{"compound": "threefold-coordinated Si with two C and one N neighbours and an unpaired dangling bond, near the nitrided SiO2/4H-SiC(11-20) interface", "system": "0.6 Å into the 4H-SiC from interface 2, total charge 0, reaction: Si-H → bare Si + H on a nearby anion", "method": "HISS + transition-state theory with a kT/h prefactor", "remark": "one path at one site in one model; the same calculation in HSE06 missed its lab check", "log10(k_forward [s⁻¹]), ZPE included, at 125 °C": -30.9, "log10(k_forward [s⁻¹]), ZPE included, at 400 °C": -12.8, "base-10 logarithm of the reverse rate constant (s⁻¹) including zero-point energy at 125 °C": -5.4, "base-10 logarithm of the reverse rate constant (s⁻¹) including zero-point energy at 400 °C": 2.3}
{"compound": "threefold-coordinated Si with two O and one Si neighbours and an unpaired dangling bond, near the SiO2/Si(110) interface", "system": "1.4 Å into the amorphous SiO2 from interface 1, total charge 0, reaction: Si-H → bare Si + H on a nearby anion", "method": "HISS + transition-state theory with a kT/h prefactor", "remark": "one path at one site in one model; the same calculation in HSE06 missed its lab check", "log10(k_forward [s⁻¹]), ZPE included, at 125 °C": -33.5, "log10(k_forward [s⁻¹]), ZPE included, at 400 °C": -14.3, "base-10 logarithm of the reverse rate constant (s⁻¹) including zero-point energy at 125 °C": 2.3, "base-10 logarithm of the reverse rate constant (s⁻¹) including zero-point energy at 400 °C": 6.9}